Computed values

Crystal  Space group  Case  Functional  Calculated band gap [eV]  observed
CsSnS3  P-1  -  HSE06 hybrid DFT  2.80  band gap = 2.44 eV (triclinic)
Cs2GeCl4Br2  I4/mmm  -  DFT-LDA  1.16  -
calcium orthostannate  Pbam  -  r2SCAN+rVV10  3.50  band gap = 5.05 eV
Al3La3PdSi2  P-62m  -  DFT-LDA  0.00  -
Ga2PbS2Se2  Cccm  -  r2SCAN+rVV10  2.44  -
Ga2InP3  Cc  -  HSE06 hybrid DFT  2.19  -
In4AlP4As  I-4m2  -  SCAN+rVV10  1.14  -
NiV5  P-1  -  HSE06 hybrid DFT  0.00  -
As2BIn4PSb2  Cm  -0.8% (001) biaxial strain  HSE06 hybrid DFT  0.40  -
As3Cd2Cs4Mg2P  Fmm2  -  HSE06 hybrid DFT  1.29  -
Ba2CN2BrI  Cm  -  PBE0  5.62  -
AgAl4  I4/mmm  -  HSE06 hybrid DFT  0.00  -